Calculated properties

r²SCAN+rVV10 gives La4YSb5 (I4/m) an electronic density of states at the Fermi level N(E_F) of 0.085 per eV per atom.